DFT results

## reaction Sb(CF3)Cl2(g) + e⁻ → Sb(CF3)Cl⁺(g) + Cl⁻(g) + e⁻
PBE0-D3(BJ)//ωB97X-D3(BJ) results
remark: not checked against measurements
0 K thermochemical threshold energy: 8.54 eV

## cyclo[CCHCH(O)CHCHCH]_ads → cyclo[CCCH(O)CHCHCH]_ads + H_ads at the rhodium (211) surface
RPBE//rev-vdW-DF2 results
forward barrier E_a,fwd, referenced to the adsorbed reactant: 0.33 eV

## gaseous ReH3, name: rhenium trihydride
binary-encounter-Bethe (BEB) theory on Hartree-Fock orbitals with an ωB97M-V threshold results
remark: not checked against measurements; Hartree-Fock's electronic state may differ from DFT's; a ground state's spin is unsure
total electron-impact ionization cross section Q_ion(10 eV): 0.107 Å²
total electron-impact ionization cross section Q_ion(12 eV): 0.378 Å²
total electron-impact ionization cross section Q_ion(15 eV): 1.34 Å²
total electron-impact ionization cross section Q_ion(20 eV): 3.15 Å²
total electron-impact ionization cross section Q_ion(30 eV): 5.24 Å²
total electron-impact ionization cross section Q_ion(50 eV): 6.54 Å²

## the reaction SiH3N(CH3)2* → N(CH3)2* + SiH3* on Si-terminated IrSi(011) (axes b < a < c) precovered with 3.8 PF3 per nm², 1.57 nm² cell
RPBE//rev-vdW-DF2 results
remark: only an estimate, as no saddle converged; the reactant is unbound in this method, so this means little
forward barrier E_a,fwd, referenced to the adsorbed reactant: 1.03 eV

## gas-phase dissociative ionization e⁻ + AsH2(SMe) → AsH(SMe) + H⁺ + 2 e⁻
ωB97M-V//ωB97X-D3(BJ) results
remark: not checked against measurements
0 K thermochemical threshold energy: 16.29 eV

## aqueous-phase Ge–O hydrolysis of Ge(OH)3-OSiH3, a cluster mimicking the oxide on SiGe, with H3O⁺ as the acid, 3 further explicit waters, etchant at 1 mol/L, associative path
ωB97M-V/C-PCM//B3LYP-D4 results
remark: this method missed its lab check; probably too high, as the hydronium must stay beside the bond
ΔG_RC relative to isolated reactants (T = 25 °C): 28.6 kJ mol⁻¹
Gibbs free energy of the first transition state (Ge-O bond formation) relative to the separated reactants at 25 °C: 53.0 kJ mol⁻¹
Gibbs free energy of the first intermediate (adduct) relative to the separated reactants at 25 °C: 52.6 kJ mol⁻¹
Gibbs free energy change from the separated reactants to the second intermediate, an adduct, at 25 °C: 59.5 kJ mol⁻¹
Gibbs energy ΔG at 25 °C of transition state 3 (germanium–oxygen bond cleavage accompanied by hydrogen transfer) referenced to infinitely separated reactants: 60.5 kJ mol⁻¹
Gibbs free energy of the product complex relative to the separated reactants at 25 °C: 60.0 kJ mol⁻¹

## oxygen vacancy (V_O) in amorphous indium gallium zinc oxide with In:Ga:Zn = 2:1:3, 162-atom sample no. 7, Fermi level at the conduction band minimum, against ½O2
HISS results
remark: a learned potential made the glass; not checked against measurements
E_f + E_m (lowest formation energy, long-range migration barrier), q = +2: 4.87 eV

## zinc-blende SiGe [F-43m, No. 216], Sb-B pair (Sb_Si–B_Si), an ordered alloy, in its lowest form at each charge
HSE06 results
remark: not checked against measurements
change in defect formation energy at -1.5% volumetric strain under hydrostatic deformation, charge state 0: -40 meV
change in defect formation energy at +1.5% volumetric strain under hydrostatic deformation, charge state 0: 38 meV
ΔE_f at -2% biaxial strain in the (001) plane, lowest-energy defect orientation, q = 0: -76 meV
ΔE_f at +2% biaxial strain in the (001) plane, lowest-energy defect orientation, q = 0: 55 meV
formation energy at -1% strain under [110] uniaxial stress relative to the unstrained crystal, charge state 0, energetically most favourable orientation: -19 meV
formation energy at +1% strain under [110] uniaxial stress relative to the unstrained crystal, charge state 0, energetically most favourable orientation: 10 meV

## Ge–O bond scission by HF in water for GeH(GeH3)2–OH (a cluster model of Ge), 3 further explicit waters, etchant at 1 mol/L, associative path
ωB97M-V/SMD//B3LYP-D4 results
remark: this method missed its lab check
gas-phase electronic contribution to the activation free energy at 25 °C: 32.5 kJ mol⁻¹
contribution of implicit solvation to the free energy of activation at 25 °C: -20.2 kJ mol⁻¹
ΔZPE‡ at 25 °C: -0.5 kJ mol⁻¹
finite-temperature enthalpy correction to the Gibbs free energy barrier (without ZPVE) at 25 °C: -1.4 kJ mol⁻¹
entropy correction (-TΔS) to the Gibbs activation energy at 25 °C: 55.1 kJ mol⁻¹

## methylated a-SiO2 representing SiOCH, with surface densities of 2.8 nm⁻² for Si-CH3 and 1.4 nm⁻² for OH, reaction O-H* + SiH3(nBu) → O-SiH2(nBu)* + H2 (SiH3(nBu) = butylsilane), 1.45 nm² cell
r²SCAN+rVV10 results
remark: one patch of a glass that a learned potential made; the slab may have a lower form
q_B(reacting O, TS) from Bader charge analysis: -1.55 e
q_B(reacting Si, TS) from Bader charge analysis: 2.88 e

## Hf1 Os1 P1 [P-62m, No. 189], r2SCAN structure
HSE06 + Boltzmann transport with a constant relaxation time results
remark: the same calculation in r2SCAN missed its lab check on Hall coefficients for a constant mean free path; a component's sign depends on the scattering that is assumed; so anisotropic that a polycrystal's value can lie far from the mean
ordinary low-field Hall coefficient R_H for B ∥ a at 295 K (negative for electrons): 0.349 ×10⁻¹⁰ m³/C
ordinary Hall coefficient R_0 in the low-field limit (T = 295 K, H ∥ c, negative for electrons): 16.1 ×10⁻¹⁰ m³/C
ordinary Hall effect (OHE) coefficient averaged over orientations at 295 K (weak field, negative for electrons): 5.59 ×10⁻¹⁰ m³/C

## single Cu adatom on the Cu_0.75Pd_0.25 surface alloy on Cu(111) (alloyed in the top layer only)
r²SCAN+rVV10 results
remark: this method missed its lab check on metal adatoms; the added element's arrangement is assumed
adsorption energy relative to the free atom (negative = bound): -3.142 eV

## five-coordinate site of α-AlF3(01-12), ligand transfer F* + SiHCl(CH3)2 → Cl* + SiHF(CH3)2, which hands Cl to a top Al atom (originally bonded to 5 F), 1.92 nm² cell
transition-state theory on r²SCAN+rVV10 results
remark: this method missed its lab check on barriers; the products lie above the transition state
log10 of the reaction rate per free site (s⁻¹) from the gas at 1 Torr and 250 °C: 4.2
log10 of the reaction rate per free site (s⁻¹) from the gas at 1 Torr and 350 °C: 3.5
log10 of the first-order rate constant in s⁻¹ for reaction of the adsorbed reactant at 150 °C: 5.1
log10 of the first-order rate constant in s⁻¹ for reaction of the adsorbed reactant at 250 °C: 6.4
log10 of the first-order rate constant in s⁻¹ for reaction of the adsorbed reactant at 350 °C: 7.3

## amorphous Si3N4 surface terminated with 4.3 NH2 and 4.3 NH per nm², etch step (*N)3Si(NH2) + HF(g) + H2O(g) → (*N)3SiF + H2O(g) + NH3(g) (HF replacing NH2, with H2O as the proton's relay), at the Si that starts bonded to N at 1.73, N at 1.73, N at 1.79 and N at 1.79 Å, whose 1.73 Å bond breaks, 1.16 nm² cell
RPBE//r²SCAN+rVV10 results
remark: r2SCAN+rVV10 missed its lab check on barriers; a higher saddle may lie on the way; its edge-sharing tetrahedra may be unusually reactive; one patch of a glass that a learned potential made; one site of one small amorphous model; the saddle covers only a later part of the step; the saddle covers only part of the step; the surface is metastable, as it has a lower form
reverse barrier height measured from the adsorbed product state: 1.55 eV

## In-substituted wurtzite GaN (8.33% cation-site substitution), (0001) film at 0% biaxial strain, one quasi-random Ga44In4N48 cell
r2SCAN results
remark: not checked against measurements
κ_⊥ (static, perpendicular to c, fixed strain): 9.89
clamped static relative permittivity along the c axis: 10.97

## diamond-cubic Ge [Fd-3m], interstitial Mg, charge +2
r²SCAN + T-matrix results
remark: not checked against measurements
resonance frequency for phonon scattering: 4.5 THz

## W in place of Hf at the 180° domain wall on (010) in polar orthorhombic (Pca21) HfO2, with the tetragonal pattern kept and the polar layers in register, charge +2, defect at (0, 0, 0) of the non-polar parent's cell, one defect per 53 Å² of wall
HSE06 on r²SCAN+rVV10 geometries results
remark: not checked against measurements; uncorrected for its images' field, which can attract the wall
defect–domain-wall binding energy (positive = attractive): 0.712 eV
unsigned energy difference of the defect between the two domains: 0.001 eV

## 3C-SiC (F-43m) with B on 3.12% of the Si sites (1.5×10²¹ cm⁻³), periodic array of neutral dopants, at the undoped r2SCAN lattice, no spin-orbit coupling
TASK on r²SCAN geometries results
remark: not checked against measurements
E_V − E_F: 0.165 eV
depth of the Fermi level below the CBM: 2.132 eV

## N_O defect in amorphous InGaZnO4 with a low mass density of 5.53 g cm⁻³, at an O site originally bonded to Ga at 1.86 Å, Zn at 1.96 Å, In at 2.11 Å
HSE06 results
remark: a learned potential made the glass; not checked against measurements, and a related check on crystals missed; a single hole may be bound too weakly; one site in one model
E_c − ε(1+/0): 0.89 eV
E_c − ε(0/1-): 0.85 eV
ε(1+/0) − E_v: 1.78 eV
ε(0/1-) − E_v: 1.81 eV

## non-crystalline HfO2 with 6.7 surface OH groups per square nanometer, reaction Hf(NMe2)4 → HfC8H24N4(H)* (in which the surface's O-H bond parts, with what it took from the surface in brackets; Hf(NMe2)4 = tetrakis(dimethylamido)hafnium) at a full inhibitor layer of (dimethylamino)trimethylsilane (bound by SiMe3(NMe2) + H* → SiC3H9* + C2H7N; 2.5 per nm²), 1.19 nm² cell
r²SCAN+rVV10 results
remark: not checked against measurements; a product has no bond to the surface, and might desorb; one patch of a glass that a learned potential made
reaction energy with the products still adsorbed, referenced to the separated reactants: -0.79 eV

## SnS-type phase of monolayer SnS, at +2% strain along the zigzag axis with the other axis held, in a form with no polar shift, on the polar form's lattice
r2SCAN results
remark: not checked against measurements
energy relative to the polar phase: 235.51 meV per 4-atom cell

## amorphous Ga-Zn oxide (Ga:Zn = 1:5), Zn atom (neighbours O at 1.93, 1.93 and 2.01 Å; H at 1.78 Å; nearest metal Zn at 2.71 Å; 1.78 Å from the defect) at an O vacancy holding one H (charge +1; as H on metal; the missing O was bonded to 4 Zn; nearest metals Zn at 1.8 Å, Zn at 1.9 Å, Zn at 1.9 Å, Zn at 2.7 Å and Ga at 3.8 Å)
HSE06 on r²SCAN geometries results
remark: such values missed their lab check; a learned potential made the glass
C_Q(⁶⁷Zn): -15.4 MHz
electric field gradient asymmetry parameter: 0.38

## bond scission of adsorbed C2H4 that gives CH2CH* and H* on cobalt (0001)
harmonic transition-state theory on r²SCAN+rVV10//rev-vdW-DF2 results
remark: the same calculation in rev-vdW-DF2 missed its lab check on barriers
decadic logarithm of the forward rate coefficient in s⁻¹ at 200 °C: 7.3
decadic logarithm of the forward rate coefficient in s⁻¹ at 300 °C: 8.3
decadic logarithm of the forward rate coefficient in s⁻¹ at 400 °C: 9.0
log10 of the site-normalized backward rate constant in s⁻¹ at unit coverages, 300 °C: 8.8
log10 of the reaction probability per gas-surface collision at 300 °C: 0.0

## Si52N56H16 model of Si-rich a-SiN:H with 13% hydrogen content, reaction Si-N + H2 → Si-H + H-N of one molecule with one Si-N bond, at one 1.71 Å bond picked as typical, with the attacked Si bonded to 4 N, and the leaving N to 3 Si at angles of 105° and 117° to the bond
r²SCAN+rVV10 results
remark: not checked against measurements; the glass is a bond-switching model
relative energy ΔE of the reactant complex (free gas + empty glass = 0): -0.07 eV